[r2SCAN+rVV10, from the optical spectrum] Ta2N (P-31m): Drude plasma frequency = 4.04 eV
[r²SCAN] Hf2CuGe4 (Cmcm, no. 63): G-modulus = 80 GPa, E = 199 GPa
[AMSET without the carriers' screening of phonons (r2SCAN's bands fitted to HSE06's, with spin-orbit coupling)] Cu3Ga3Te4Se2 (C2, no. 5): AMSET-predicted Seebeck coefficient α at 600 K for 10¹⁹ cm⁻³ electron doping = -172 uV/K, 1/τ_POP (electrons, pure crystal, 600 K) = 19.8 per ps, relative contribution of polar optical phonons to electron scattering in the pure crystal at 600 K = 89 %, AMSET n-type conductivity at 600 K for n = 10¹⁹ cm⁻³ = 400 S/cm
[r2SCAN's bands fitted to HSE06's (with spin-orbit coupling)] Ca3SnSe4 (P4/mmm, no. 123): HSE06 band gap of the underlying bands, including spin–orbit coupling = 0.68 eV
[r²SCAN] W3Mo (Fm-3m): density = 16.99 g/cm^3, ΔE vs. competing phases = 2 meV per atom, cohesive energy (E_coh) = 7.39 eV per atom, total density of states (TDOS) at E_F = 0.45 per eV per atom
[r2SCAN's bands fitted to HSE06's (with spin-orbit coupling)] Ga2SiS (I-42d, no. 122), temperature: 900, bands: hse06, carriers: holes, doping: 19: HSE06 band gap of the underlying bands, including spin–orbit coupling = 2.07 eV
[r²SCAN] LuBiO3 (R3c, no. 161): r2SCAN Boltzmann-transport lattice thermal conductivity κ_l along the best-conducting direction at 300 K = 3.49 W/m·K
[r2SCAN's bands with HSE06's correction to the gap (with spin-orbit coupling)] BaCdO2 (Pnma, no. 62), temperature: 300, carriers: electrons, doping: 19: bandgap calculated with spin–orbit coupling (SOC) = 2.28 eV